Simulation summary

At the DFT (LDA) level, wurtzite AlN with 4.17% Nd on the cation sublattice (fully relaxed, one Al46Nd2N48 SQS, lowest unconstrained polarization switching pathway found for 48 f.u.) (remark: not checked against measurements) shows a switching barrier of 84.5 meV per formula unit.